Simulation summary

Within r²SCAN+rVV10, hexagonal Ge<sub>4</sub>Te<sub>3</sub>Se in P6<sub>3</sub>mc is found to have an elastic shear modulus of 21 GPa and an E of 51 GPa. Within r²SCAN, AlHF2 in C2/c is found to have an elastic shear modulus of 57 GPa and an E of 117 GPa. Li2GeSe3 in Cc was studied in r²SCAN+rVV10, where its elastic shear modulus equals 13 GPa and its E equals 35 GPa. Mn4Co3Ni in Im-3m was studied in r²SCAN, where its elastic shear modulus equals 111 GPa and its E equals 280 GPa. monoclinic YOF in P2<sub>1</sub>/m was studied in r²SCAN, where its elastic shear modulus equals 41 GPa and its E equals 107 GPa. Within r²SCAN, tetragonal In<sub>2</sub>KO<sub>3</sub> in I4/mmm is found to have an elastic shear modulus of 24 GPa and an E of 66 GPa. orthorhombic LaAsS in Pnma was studied in r²SCAN+D4, where its elastic shear modulus equals 49 GPa and its E equals 123 GPa. Ga2HfS4 in P3m1 was studied in r²SCAN+rVV10, where its elastic shear modulus equals 22 GPa and its E equals 55 GPa. AgTiO(AsO4) in Pna21 was studied in r²SCAN+rVV10, where its elastic shear modulus equals 39 GPa and its E equals 97 GPa. cubic AuCs in Fm-3m was studied in r²SCAN+rVV10, where its elastic shear modulus equals 4 GPa and its E equals 11 GPa. Within PBEsol, rhombohedral HgTaHfC in R3m is found to have an elastic shear modulus of 82 GPa and an E of 212 GPa. Within r²SCAN, orthorhombic IrLuGe in Pnma is found to have an elastic shear modulus of 77 GPa and an E of 198 GPa. monoclinic MgTe<sub>9</sub> in C2 was studied in r²SCAN+rVV10, where its elastic shear modulus equals 16 GPa and its E equals 40 GPa. monoclinic Ta<sub>3</sub>FeBi<sub>2</sub>O<sub>12</sub> in Pc was studied in r²SCAN+U, where its elastic shear modulus equals 79 GPa and its E equals 198 GPa. CuAu-ordered InCuS<sub>2</sub> in P-4m2 was studied in r²SCAN, where its elastic shear modulus equals 27 GPa and its E equals 73 GPa. Within r²SCAN, cubic WTaBaCsO<sub>6</sub> in F-43m is found to have an elastic shear modulus of 116 GPa and an E of 289 GPa.